Calculations on a gain peak (mostly the symmetric N-H stretch of weakly hydrogen-bonded NH2 bonded to Si; the higher in wavenumber of 2 such) in the infrared difference spectrum (after less before, reacting groups only, field normal to the surface, 20 cm-1 line width) of the step N-H* + Mo(NtBu)2(NMe2)2 → N-Mo(NtBu)2(NMe2)* + HNMe2 on NH2/NH-terminated β-Si3N4(0001) (6.0 NH2 nm⁻², 6.0 NH nm⁻²) (cell covering 1.5 square nanometres) with r2SCAN+rVV10 (remark: such values missed their lab check in r2SCAN+rVV10; the product may have lower forms) yield a harmonic wavenumber of 3482 cm⁻¹.
Calculations on the band of the torsion of OH bonded to Si (one mode per cell) at the reacting site after the step O-H* + SiMe3(NMe2) → O-SiMe3* + HNMe2 on α-quartz SiO2(0001) with 9.7 geminal silanols per nm² (1.4 nm² cell) with rev-vdW-DF2 (remark: such values missed their lab check in r2SCAN+rVV10; the product may have lower forms; less sure, as it couples to atoms that were held) yield a harmonic wavenumber of 739 cm⁻¹.
Calculations on the band of the rock of CH3 bonded to Al (the higher in wavenumber of 2 such; 2 modes per cell) at the reacting site before the step O-H* + O-AlMe2* → (O)2AlMe* + CH4 (earlier: AlMe3 monomer binds at O-H and loses Me as CH4) on OH-terminated amorphous InGaZnO4 (6.9 OH nm⁻²) (cell covering 1.2 square nanometres) with rev-vdW-DF2 (remark: such values missed their lab check in r2SCAN+rVV10; one small patch, and a learned potential made the glass) yield an ω_harm (intensity-weighted mean) of 686 cm⁻¹.
Calculations on the band of the antisymmetric As-H stretch of AsH2 bonded to Si (one mode per cell) at the reacting site after the step AsH3(g) → AsH2* + H* (at the two atoms of one dimer (bare Si and bare Si)) on clean Si0.25Ge0.75(001) with the 2×1 reconstruction (cell covering 2.5 square nanometres) with r2SCAN+rVV10 (remark: the product may have lower forms) yield a harmonic wavenumber of 2147 cm⁻¹, an anharmonic wavenumber ν̃_anh (Morse approximation) of 2067 cm⁻¹ and a vibrational wavenumber in the harmonic approximation with hydrogen exchanged for deuterium of 1529 cm⁻¹.
Calculations on the band of the bend of IrH bonded to 9 Ir (the lower in wavenumber of 2 such; one mode per cell) at the reacting site before the step Me* + H* → CH4 (earlier: CH4 dissociates at a bond to H) on clean Ir(111) (cell covering 1.0 square nanometres) with rev-vdW-DF2 (remark: such values missed their lab check in r2SCAN+rVV10) yield a harmonic wavenumber of 385 cm⁻¹.
With RPBE at r2SCAN's lattice, we obtain for the H_{i}–H_{i} complex in wurtzite beryllium monoxide in P6_3mc (charge 0, C3v symmetry, local vibrational mode: the 2nd highest of 3, mainly a rattling of the whole H2 molecule, 2-fold degenerate) a harmonic wavenumber of 1502 cm⁻¹.
With rev-vdW-DF2, we obtain for the band of the Si-H stretch of SiH bonded to three Si (2 modes per cell) beside the reacting site before the step SiH2Cl2(g) → SiH2Cl* + Cl* (at two bonded surface atoms (bare Si and bare Ge)) on otherwise hydrogen-covered silicon (110) face (cell covering 1.3 square nanometres) an ω_harm (intensity-weighted mean) of 2065 cm⁻¹.
With HSE06 at r2SCAN's lattice, we obtain for the Lu_{Hf}–S_{O} complex in monoclinic hafnium(IV) oxide in P2_1/c (charge +3, at a 3-fold site of O, C1 symmetry, local vibrational mode: the highest of 2, mainly a stretch of O-S) (remark: its lab check passed, but had no case like this) a harmonic wavenumber of 933 cm⁻¹.